crystal & symmetry & system & functional & remark & result \\
\hline
lithium tin lead bromide (Li$_{2}$SnPbBr$_{6}$) & Pm, No. 6 & - & GAM & doubtful & mean high-frequency relative permittivity 3.940; orientationally averaged refractive index in the long-wavelength limit 1.985 \\
FeCoNiPt intermetallic & Pmmm, No. 47 & - & DFT (PBEsol) & - & mean atomic volume 11.9 Å^3/atom \\
Ti$_{2}$W intermetallic & I4/mmm, No. 139 & +3% biaxial strain parallel to (001), zero out-of-plane strain & DFT (PBEsol) & - & N(E) within ~0.2 eV of E$_{F}$ 1.784 states/eV per atom; ⟨v$_{F}$⟩ 2.464 10⁵ m/s; energy difference ΔE with respect to the unstrained lattice 30.67 meV/atom; ⟨σ$_{∥}$⟩ (tension positive) 9.486 GPa \\
AgSbSn & I4mm & - & HSE06 hybrid DFT & doubtful: it relaxed to a cell whose proportions differ from the given one's by over 8%; without LO-TO splitting & highest phonon wavenumber at q = 0 (without LO–TO splitting) 107 cm⁻¹ \\
sodium oxide (Na$_{2}$O) & P4$_{2}$/mnm, No. 136 & - & WC & - & calculated lowest direct band-gap energy E$_{dir}$ 1.076 eV \\
Ga6AlP3Bi4 & R3m & - & DFT (PBEsol) & - & mean atomic volume 26.5 Å^3/atom \\
CaZn$_{2}$AlGa intermetallic & F222, No. 22 & - & DFT (PBEsol) & - & N(E) within ~0.4 eV of E$_{F}$ 0.345 states/eV per atom; maximum zone-centre phonon frequency ω$_{max}$ of the modelled cell 275.7 cm⁻¹; CaZn$_{2}$Al$_{2}$–CaZn$_{2}$Ga$_{2}$ mixing energy (I4/mmm endmembers as reference) -3.016 meV/atom \\
cesium potassium indium chloride (CsK$_{2}$InCl$_{6}$) & R3, No. 146 & - & HSE06 hybrid DFT & - & calculated lowest direct band-gap energy E$_{dir}$ 5.330 eV \\
B20 RuGe & P213 & -1% uniaxial strain along [111] & BEEF-vdW & - & mean atomic volume 14.6 Å^3/atom \\
BaSrNi2O6 & Fm-3m & - & HSE12s & doubtful & mean atomic volume 11.9 Å^3/atom \\
Zr$_{2}$WNi intermetallic & P4/mmm, No. 123 & - & r2SCAN meta-GGA & - & mean atomic volume 17.6 Å^3/atom \\
Al$_{4}$GeHfO$_{10}$ & Amm2, No. 38 & P = 5 GPa & DFT (PBEsol) & - & mean atomic volume 10.2 Å^3/atom \\
Mg$_{2}$HgPb intermetallic & Fm$\bar{3}$m, No. 225 & keeping the Mg$_{2}$HgGe lattice & vdW-DF2 & - & calculated E$_{g}$ 0.00 eV \\
cesium osmium fluoride (CsOsF$_{6}$) & R$\bar{3}$, No. 148 & - & r2SCAN meta-GGA & - & lowest q = 0 optical phonon frequency ν$_{opt}$ (minus sign if imaginary) 65.37 cm⁻¹ \\
YLuNi2Sb2 & P-4m2 & 1 + 1 superlattice & HSE06 hybrid DFT & - & calculated E$_{g}$ 0.39 eV \\
strontium hafnium selenide (Sr$_{2}$HfSe$_{4}$) & Pbam, No. 55 & - & DFT (PBEsol) & doubtful & mean high-frequency relative permittivity 7.411; Tr(κ$_{L}$)/3 at 300 K 1.516 W/(m K); mean phonon thermal conductivity κ$_{ph}$ at 300 K, excluding phonon-isotope scattering 1.526 W/(m K); orientationally averaged refractive index in the long-wavelength limit 2.722 \\